Computed values

Crystal, Symmetry, Functional, Energy of formation [eV/atom]
Li2EuGeS4, I-42m, PBE0, -1.38